Simulation summary

GeBiSbTe4, 2D sheet
functional: PBEsol
remark: doubtful
electron affinity (EA): 4.79 eV

Pd4GeSi3 (R3)
functional: PBE
crystal density: 8.075 g cm⁻³
mean NN distance: 2.571 Å
cell parameter a: 6.873 Å
c lattice constant: 8.786 Å
mean distance d_avg of the 13 nearest atoms from the Pd site: 2.831 Å